Simulation summary

Within transition-state theory on rev-vdW-DF2//r2SCAN+rVV10, tetrakis(dimethylamido)hafnium adsorbed on a full inhibitor layer of CF3COOH (bound by CF3COOH → C2OF3* + O* + ½ H2; 3.4 per nm²) on bare W(110) (1.48 nm² cell, gas at 10 Pa) (remark: not checked against measurements; the adsorbed precursor is ionized, so this holds only at about one per cell; with estimated vibrations) is found to have a log10 of the equilibrium fractional coverage by the intact molecule, ignoring reactions (250 °C) of -5.5.
Within transition-state theory on rev-vdW-DF2//r2SCAN+rVV10, RuO4 adsorbed on a full inhibitor layer of CF3COOH (bound by CF3COOH → C2O2F3* + ½ H2; 6.3 per nm²) on clean Ru(0001) surface (1.57 nm² cell, gas at 10 Pa) (remark: not checked against measurements; it binds more strongly between the inhibitors; with estimated vibrations) is found to have a log10 of the equilibrium fractional coverage by the intact molecule, ignoring reactions (250 °C) of -10.4.
Within transition-state theory on rev-vdW-DF2//r2SCAN+rVV10, H2O adsorbed on a full inhibitor layer of 2,2,6,6-tetramethyl-3,5-heptanedione (enol) (bound by Hthd + OH* → C11H19O2* + H2O; 1.4 per nm²) on a-SiO2 with a surface OH coverage of 4.1 per nm² (1.45 nm² cell, gas at 10 Pa) (remark: r2SCAN+rVV10 missed its lab check on layers' densities and losses; one patch of a glass that a learned potential made; the reference surface relaxed to a lower form; the slab has a lower form) is found to have a log10 of the equilibrium fractional coverage by the intact molecule, ignoring reactions (250 °C) of -7.9.
Within transition-state theory on rev-vdW-DF2//r2SCAN+rVV10, tetrakis(dimethylamido)hafnium adsorbed on a full inhibitor layer of ethanol (bound by EtOH → C2H5O* + ½ H2; 5.9 per nm²) on clean Mo(110) surface (1.54 nm² cell, gas at 10 Pa) (remark: not checked against measurements; with estimated vibrations) is found to have a log10 of the equilibrium fractional coverage by the intact molecule, ignoring reactions (250 °C) of -10.8.
Within transition-state theory on optB88-vdW//r2SCAN+rVV10, pentakis(dimethylamido)tantalum adsorbed on amorphous Si3N4 with 4.3 NH2 and 4.3 NH per 100 Å² of surface (1.16 nm² cell, gas at 10 Pa) (remark: not checked against measurements; one patch of a glass that a learned potential made; the slab has a lower form) is found to have a log10 of the equilibrium fractional coverage by the intact molecule, ignoring reactions (250 °C) of -3.7.
HfCl4 adsorbed on a-Al2O3 with a surface OH coverage of 7.2 per nm² (1.11 nm² cell, gas at 10 Pa) was studied in transition-state theory on ωB97M-V//r2SCAN+rVV10 (remark: not checked against measurements; includes a surface proton's move; one patch of a glass that a learned potential made; the slab has a lower form), where its log10 of the equilibrium fractional coverage by the intact molecule, ignoring reactions (250 °C) equals 0.0.
HfCl4 adsorbed on a full inhibitor layer of trimethoxy(propyl)silane (bound by Si(nPr)(OMe)3 + H* → SiC5H13O2* + CH4O; 2.5 per nm²) on amorphous HfO2 with 6.7 OH per nm² (1.19 nm² cell, gas at 10 Pa) was studied in transition-state theory on ωB97M-V//r2SCAN+rVV10 (remark: not checked against measurements; it binds more strongly between the inhibitors; one patch of a glass that a learned potential made; rates may be too high at low temperature; with estimated vibrations), where its log10 of the equilibrium fractional coverage by the intact molecule, ignoring reactions (250 °C) equals -1.7.